First-principles data

C (#71) / r²SCAN+rVV10 / energy per unit area required to peel a layer from the bulk: 15.1 meV Å⁻² / energy cost per atom of exfoliating a layer: 21 meV/atom / depth of the monolayer valence band maximum below the vacuum level: 5.46 eV / electron affinity EEA of the free-standing monolayer: 4.39 eV
C8H4O4Zn (#14) / r²SCAN+rVV10 / energy per unit area required to peel a layer from the bulk: 13.6 meV Å⁻² / energy cost per atom of exfoliating a layer: 14 meV/atom / depth of the monolayer valence band maximum below the vacuum level: 6.11 eV / electron affinity EEA of the free-standing monolayer: 2.19 eV
Mn(PF6)2 (P-1) / r²SCAN+U+rVV10 / energy per unit area required to peel a layer from the bulk: 14.1 meV Å⁻² / energy cost per atom of exfoliating a layer: 21 meV/atom / depth of the monolayer valence band maximum below the vacuum level: 9.59 eV / electron affinity EEA of the free-standing monolayer: 3.50 eV
PbGeS3 (P21/c) / r²SCAN+rVV10 / energy per unit area required to peel a layer from the bulk: 24.8 meV Å⁻² / energy cost per atom of exfoliating a layer: 88 meV/atom / depth of the monolayer valence band maximum below the vacuum level: 6.17 eV / electron affinity EEA of the free-standing monolayer: 3.52 eV
Sc3SBr7 (P3m1) / r²SCAN+rVV10 / energy per unit area required to peel a layer from the bulk: 12.9 meV Å⁻² / energy cost per atom of exfoliating a layer: 59 meV/atom / vacuum level shift ΔE_vac across the layer: 0.21 eV / monolayer thickness between outermost atomic centers: 3.04 angstrom / relaxation strain of the exfoliated layer: 0.0 %
ScTe5 (#8) / r²SCAN+rVV10 / energy per unit area required to peel a layer from the bulk: 26.7 meV Å⁻² / energy cost per atom of exfoliating a layer: 95 meV/atom / Fermi-level DOS of the isolated layer: 0.22 per eV per atom / vacuum level shift ΔE_vac across the layer: 0.92 eV / monolayer thickness between outermost atomic centers: 5.58 angstrom
Bi3SbTe6 (#11) / r²SCAN+rVV10 / energy per unit area required to peel a layer from the bulk: 38.5 meV Å⁻² / energy cost per atom of exfoliating a layer: 111 meV/atom / rigid-layer exfoliation energy: 47.4 meV Å⁻²
Rh3Bi2Te2 (#12) / r²SCAN+rVV10 / energy per unit area required to peel a layer from the bulk: 34.0 meV Å⁻² / energy cost per atom of exfoliating a layer: 118 meV/atom / Fermi-level DOS of the isolated layer: 0.53 per eV per atom / work function of the layer: 4.26 eV / monolayer thickness between outermost atomic centers: 4.40 angstrom
LiPbVO4 (#11) / r²SCAN+rVV10 / energy per unit area required to peel a layer from the bulk: 39.9 meV Å⁻² / energy cost per atom of exfoliating a layer: 81 meV/atom / rigid-layer exfoliation energy: 57.5 meV Å⁻²
TiSiTe3 (#148) / r²SCAN+rVV10 / energy per unit area required to peel a layer from the bulk: 18.3 meV Å⁻² / energy cost per atom of exfoliating a layer: 74 meV/atom / depth of the monolayer valence band maximum below the vacuum level: 5.09 eV
MnS2 (C2/m) / r²SCAN+rVV10 / energy per unit area required to peel a layer from the bulk: 19.1 meV Å⁻² / energy cost per atom of exfoliating a layer: 61 meV/atom / exfoliation energy from a more stable stacking: 19.5 meV Å⁻² / depth of the monolayer valence band maximum below the vacuum level: 5.95 eV / electron affinity EEA of the free-standing monolayer: 5.33 eV
NiMn2O8 (P-3) / r²SCAN+U+rVV10 / energy per unit area required to peel a layer from the bulk: 18.6 meV Å⁻² / energy cost per atom of exfoliating a layer: 36 meV/atom / depth of the monolayer valence band maximum below the vacuum level: 8.53 eV / electron affinity EEA of the free-standing monolayer: 7.02 eV
YTe3 (#63) / r²SCAN+rVV10 / energy per unit area required to peel a layer from the bulk: 23.0 meV Å⁻² / energy cost per atom of exfoliating a layer: 54 meV/atom / Fermi-level DOS of the isolated layer: 0.19 per eV per atom / work function of the layer: 4.96 eV / monolayer thickness between outermost atomic centers: 9.13 angstrom
NbVTe4 (#10) / r²SCAN+rVV10 / energy per unit area required to peel a layer from the bulk: 21.6 meV Å⁻² / energy cost per atom of exfoliating a layer: 84 meV/atom / exfoliation energy from a more stable stacking: 22.0 meV Å⁻² / Fermi-level DOS of the isolated layer: 0.29 per eV per atom / work function of the layer: 5.02 eV
MgHfSe3 (#36) / r²SCAN+rVV10 / energy per unit area required to peel a layer from the bulk: 15.7 meV Å⁻² / energy cost per atom of exfoliating a layer: 40 meV/atom / exfoliation energy from a more stable stacking: 16.5 meV Å⁻² / depth of the monolayer valence band maximum below the vacuum level: 6.63 eV
CoMn2O6 (#162) / r²SCAN+U+rVV10 / energy per unit area required to peel a layer from the bulk: 21.0 meV Å⁻² / energy cost per atom of exfoliating a layer: 49 meV/atom / exfoliation energy from a more stable stacking: 21.9 meV Å⁻² / depth of the monolayer valence band maximum below the vacuum level: 8.83 eV